Computed values

At the ωB97M-V//r2SCAN+rVV10 level, HCl on non-crystalline SiO2 with 2.1 O–SiMe3 and 2.1 OH per nm² (undissociated, 0.69 molecules/nm²) (remark: not checked against measurements; one small patch, and a learned potential made the glass; the surface is metastable, as it has a lower form) shows an adsorption energy E_ads (negative = exothermic) of -0.38 eV.
According to r2SCAN+rVV10//rev-vdW-DF2, Ru(chd)(CO)3 adsorbed on Ru(10-15) (chd: 1,3-cyclohexadiene) (remark: the same calculation in rev-vdW-DF2 missed its lab check; some starts fell apart, so it may be short-lived) has an E_ads (negative if bound) of -4.74 eV and a formation energy referenced to solid Ru and gas-phase CH4, H2O and H2 of 8.85 eV.
At the rev-vdW-DF2//r2SCAN+rVV10 level, InCl3 on Si(100)(2×1) with a single OH and a single H on each dimer, the OH groups aligned on one side of the row (undissociated, 0.85 molecules/nm²) (remark: not checked against measurements; counts from the monomer, though the vapour can be largely dimers) shows an adsorption energy E_ads (negative = exothermic) of -1.31 eV.
According to r2SCAN+rVV10//rev-vdW-DF2, CH3OH adsorbed on Rh(111) (remark: the same calculation in rev-vdW-DF2 missed its lab check; the slab's lower magnetic state isn't used) has an E_ads (negative if bound) of -0.82 eV and an energy of formation from CH4(g), H2O(g) and H2(g) of 0.45 eV.
At the rev-vdW-DF2//r2SCAN+rVV10 level, HCl on non-crystalline HfO2 with 6.7 F per nm² (undissociated, 0.84 molecules/nm²) (remark: not checked against measurements; one small patch, and a learned potential made the glass; the surface is metastable, as it has a lower form; at best metastable, as a reacted form is lower in r2SCAN+rVV10) shows an adsorption energy E_ads (negative = exothermic) of -0.50 eV.
According to optB88-vdW//rev-vdW-DF2, the CH3CH2CH3 adsorbate on Mo(111) (remark: the same calculation in rev-vdW-DF2 missed its lab check) has an E_ads (negative if bound) of -0.45 eV and a formation energy w.r.t. CH4(g) + H2(g) of 0.89 eV.
At the rev-vdW-DF2//r2SCAN+rVV10 level, ReO3Me adsorbed on hydroxylated α-Al2O3(0001), with 15.3 bridging OH per nm² (coverage 0.73 per nm², intact) (remark: not checked against measurements) shows an adsorption energy E_ads (negative = exothermic) of -0.79 eV.
At the optB88-vdW//rev-vdW-DF2 level, SiClI3 adsorbed on C49 TiSi2(021) with Si termination (a < c < b setting) (remark: the same calculation in rev-vdW-DF2 missed its lab check; some starts fell apart, so it may be short-lived) shows an E_ads (negative if bound) of -0.73 eV and an E_f (vs. HCl(g), SiH4(g), HI(g), H2(g)) of -3.56 eV.
According to RPBE, MeSH adsorbed on TiN(111), with a full layer of O in the places of the next N (undissociated, 1.08 molecules/nm²) (remark: not checked against measurements; the slab relaxes otherwise than in r2SCAN+rVV10; an idealized termination) has an adsorption energy E_ads (negative = exothermic) of -0.04 eV.
At the optB88-vdW//rev-vdW-DF2 level, Al(CH3CH(CH2)CH3)I2/Al3Ti(110) (Al-terminated) (remark: the same calculation in rev-vdW-DF2 missed its lab check; an adsorbate has partly split; some starts fell apart, so it may be short-lived) shows an E_ads (negative if bound) of -2.17 eV and a formation energy referenced to solid Al and gas-phase CH4, HI and H2 of -1.79 eV.
According to rev-vdW-DF2//r2SCAN+rVV10, adsorbed HfBr4 on the hydroxylated (-111) surface of monoclinic ZrO2, with 4.5 bridging OH groups per nm² (undissociated, 0.75 molecules/nm²) (remark: not checked against measurements; a bond of the surface opens) has an adsorption energy E_ads (negative = exothermic) of -2.86 eV.
At the ωB97M-V//r2SCAN+rVV10 level, EtCOOH adsorbed on β-Si3N4(0001) with 6.0 F and 6.0 NH per nm² (undissociated, 0.67 molecules/nm²) (remark: not checked against measurements) shows an adsorption energy E_ads (negative = exothermic) of -0.76 eV.